DFT results

Crystal, Space group, Functional, Remark, Heat of formation [eV atom⁻¹]
ordered Zr0.5Ti0.5Ni2Si2, Cmmm, r2SCAN, -, -0.7
ordered Si0.5Ge0.1Sn0.4, R3m, r²SCAN-L, doubtful: it includes the strain energy of another functional's geometry, 0.1
rhombohedral double perovskite Ba2BiSbO6, -, LAK, doubtful: it includes the strain energy of another functional's geometry, -2.3
Zr2AuC, R-3m, PBEsol, -, -0.7